Computed values

Compound	Space group	Case	Functional	Remark	Result
alpha-quartz SiO2	-	Ge–C complex (Ge_Si–C_Si), charge +1, C1 symmetry, local vibrational mode: the 2nd highest of 2	RPBE at r²SCAN's lattice	its lab check passed, but had no case like this	harmonic frequency ω 1424 cm^-1
monoclinic HfO2	P21/c	Nb on Hf's site next to interstitial N, charge +4, C1 symmetry, local vibrational mode: the 2nd highest of 2	HSE06 at r²SCAN's lattice	its lab check passed, but had no case like this; may lie within the host's longitudinal optical band	harmonic frequency ω 946 cm^-1
Si(110) with adsorbed H covering the rest of the surface	-	band of the bend of SiH bonded to three Si (mixed with the wag of PH2 bonded to Si; 7 modes per cell) at the reacting site after the step PH3(g) → PH2* + H* (at two bonded surface atoms (bare Si and bare Si)), in-plane cell area of 1.3 nm²	DFT-PBEsol	the product may have lower forms	intensity-weighted band center in the harmonic approximation 593 cm^-1
molybdenite (MoS2)	P6_3/mmc	H interstitial defect, 2H polytype, at the measured lattice, charge -1, Cs symmetry, local vibrational mode: the 2nd highest of 3, a bend or wag of H across its bond to S	DFT-r2SCAN	-	harmonic frequency ω 774 cm^-1; wavenumber ν̃ in the harmonic approximation for ²H on the defect's H site 555 cm^-1; harmonic vibrational wavenumber after ³²S → ³⁴S substitution of one S atom 1.43 Å from the H of the defect 773 cm^-1
β-Si3N4(0001) surface terminated with 6.0 NH2 and 6.0 NH per nm²	-	band of the Si-N stretch of NH2 bonded to Si (mixed with the motion of the slab's own bonds; 2 modes per cell) at the reacting site before the step N-H* + SiMe2(NMe2)2 → N-SiMe(NMe2)2* + CH4, in-plane cell area of 1.5 nm²	rev-vdW-DF2	such values missed their lab check in r2SCAN+rVV10	intensity-weighted band center in the harmonic approximation 811 cm^-1
alpha-Al2O3	-	Ga–C complex (Ga_Al–C_O), charge -2, C1 symmetry, local vibrational mode: the highest of 2	HSE06 at r²SCAN's lattice	its lab check passed, but had no case like this; the structure may be metastable in r2SCAN	harmonic frequency ω 1004 cm^-1
wurtzite GaN	P6_3mc	N interstitial, charge +1, Cs symmetry, local vibrational mode: the 2nd highest of 2, in a phonon gap	PBEsol at r²SCAN's lattice	its lab check passed, but had no case like this	harmonic frequency ω 394 cm^-1
H-terminated Ge(100)-(2×1) (one H per dimer atom)	-	band of the Mo-Cl stretch of Cl bonded to Mo (mixed with the skeletal bend at Mo bonded to Cl, Ge and two O; one mode per cell) at the reacting site after the step Ge-H* + MoO2Cl2 → Ge-MoO2Cl* + HCl, in-plane cell area of 1.3 nm²	r²SCAN+rVV10	the product may have lower forms	harmonic frequency ω 427 cm^-1; vibrational wavenumber in the harmonic approximation with hydrogen exchanged for deuterium 427 cm^-1
gaseous SnCl2	-	name: tin dichloride	ωB97X-D3(BJ)	-	mode 1 harmonic frequency (3 modes sorted low to high) 127 cm^-1; mode 2 harmonic frequency (3 modes sorted low to high) 356 cm^-1; mode 3 harmonic frequency (3 modes sorted low to high) 374 cm^-1
MgO	Fm-3m	B on Mg's site next to B on Mg's site, charge 0, C2 symmetry, local vibrational mode: the highest of 6, shared by the defect's B and B	RPBE at r²SCAN's lattice	its lab check passed, but had no case like this; the structure may be metastable in r2SCAN	harmonic frequency ω 1323 cm^-1
bixbyite In2O3	-	N interstitial defect, charge +3, C2 symmetry, local vibrational mode: the 2nd highest of 3, an asymmetric O-N-O stretch	PBEsol at r²SCAN's lattice	its lab check passed, but had no case like this	harmonic frequency ω 1223 cm^-1
amorphous Ta2O5 with 4.7 OH/nm²	-	band of the bend of OH bonded to two Ta (the lower in wavenumber of 2 such; one mode per cell), in-plane cell area of 1.3 nm²	rev-vdW-DF2	such values missed their lab check in r2SCAN+rVV10; one small patch, and a learned potential made the glass	harmonic frequency ω 789 cm^-1
gaseous AuI2	-	name: gold diiodide	ωB97X-D3(BJ)	-	mode 1 harmonic frequency (4 modes sorted low to high) 24 cm^-1; mode 2 harmonic frequency (4 modes sorted low to high) 59 cm^-1; mode 3 harmonic frequency (4 modes sorted low to high) 182 cm^-1; mode 4 harmonic frequency (4 modes sorted low to high) 255 cm^-1
gaseous BrF2⁻	-	singlet, anion of: bromine difluoride	ωB97X-D3(BJ)	-	mode 1 harmonic frequency (4 modes sorted low to high) 227 cm^-1; mode 2 harmonic frequency (4 modes sorted low to high) 227 cm^-1; mode 3 harmonic frequency (4 modes sorted low to high) 412 cm^-1; mode 4 harmonic frequency (4 modes sorted low to high) 460 cm^-1
clean Ru(0001) surface	-	band of the Hf-Cl stretch of Cl bonded to Hf (one mode per cell) at the reacting site after the step HfCl4 → HfCl3* + Cl*, in-plane cell area of 1.0 nm²	r²SCAN+rVV10	such values missed their lab check in r2SCAN+rVV10; the product may have lower forms	harmonic frequency ω 372 cm^-1
diamond (C)	-	N–As complex (N_C–As_C), charge 0, Cs symmetry, local vibrational mode: the only one found about its light atoms	DFT-r2SCAN	further local modes may be missing	harmonic frequency ω 1469 cm^-1; ν̃_harm (¹⁴N → ¹⁵N at the defect's N) 1445 cm^-1
gaseous NH2Cl⁻	-	doublet, in loosely held pieces, anion of: chloroamine	ωB97X-D3(BJ)	-	mode 1 harmonic frequency (6 modes sorted low to high) 164 cm^-1; mode 2 harmonic frequency (6 modes sorted low to high) 263 cm^-1; mode 3 harmonic frequency (6 modes sorted low to high) 468 cm^-1; mode 4 harmonic frequency (6 modes sorted low to high) 1577 cm^-1; mode 5 harmonic frequency (6 modes sorted low to high) 3248 cm^-1; mode 6 harmonic frequency (6 modes sorted low to high) 3438 cm^-1
monoclinic ZrO2	P2_1/c	O–H complex (O_i–H_i), charge +1, at a 3-fold site of O, C1 symmetry, local vibrational mode: the 2nd highest of 3, shared by the defect's O and H	HSE06 at r²SCAN's lattice	its lab check passed, but had no case like this	harmonic frequency ω 986 cm^-1
zircon-type HfSiO4	-	H–Al complex (H_i–Al_Si), charge 0, C1 symmetry, local vibrational mode: the highest of 4, mainly a stretch of O-H	HSE06 at r²SCAN's lattice	rough, as the stretch pulls hard on its neighbours	harmonic frequency ω 3459 cm^-1
4H-SiC	-	Cl–C complex (Cl_C–C_Si), 4H polytype, charge +3, Cs symmetry, local vibrational mode: the highest of 4	RPBE at r²SCAN's lattice	may lie within the host's longitudinal optical band	harmonic frequency ω 1011 cm^-1
ordered Hf0.5Zr0.5O2	Pc	H–Y complex (H_i–Y_Zr), polar orthorhombic phase, Hf and Zr in alternate (001) planes, charge -2, C1 symmetry, local vibrational mode: the 2nd highest of 3	DFT-r2SCAN	-	harmonic frequency ω 1236 cm^-1; vibrational wavenumber in the harmonic approximation using a cell with 96 sites and a single k point 1254 cm^-1; wavenumber ν̃ in the harmonic approximation for ²H on the defect's H site 898 cm^-1
wurtzite ZnO	P6_3mc	H–H complex (H_i–H_i), charge 0, C3v symmetry, local vibrational mode: the highest of 3, mainly a stretch of H-H	RPBE at r²SCAN's lattice	-	harmonic frequency ω 4194 cm^-1
hexagonal La2O3	P-3m1	N on O's site next to interstitial H, charge 0, at a 6-fold site of O, C3v symmetry, local vibrational mode: the highest of 2, mainly a stretch of N-H	RPBE at r²SCAN's lattice	-	harmonic frequency ω 3309 cm^-1
InGaZnO4	P2/m	O–O complex (O_i–O_i), Ga and Zn ordered in rows, charge -2, C1 symmetry, local vibrational mode: the 2nd highest of 2	RPBE at r²SCAN's lattice	its lab check passed, but had no case like this; the structure may be metastable in r2SCAN; may depend on the cell's size and k-points	harmonic frequency ω 786 cm^-1